We ran r2SCAN+rVV10 on a Pca2_1 Hf₀.₅Zr₀.₅O₂ (001) slab in vacuum (8 cation layers) (polar c axis, alternating Hf and Zr planes, 2 O per 26 Å² cell on each surface replaced by 2 F apiece, surfaces labeled by the as-cut polarization) (remark: not checked against measurements; the film left that phase as it relaxed, and what it became depends on the search) and found that its CN_eff (cation layer 7 from the polarization's positive face) is 6.8 and its CN_eff (cation layer 8 from the polarization's positive face) is 6.9.

When a free-standing (101) film of 8 cation layers cut from polar orthorhombic (Pca21) HfO2 (polar axis c, at +1.5% biaxial strain, bare) is calculated with r2SCAN+rVV10 (remark: not checked against measurements; it may have no barrier to the lower form; only metastable), the CN_eff (cation layer 7 from the polarization's positive face) is 6.0 and the CN_eff (cation layer 8 from the polarization's positive face) is 4.7.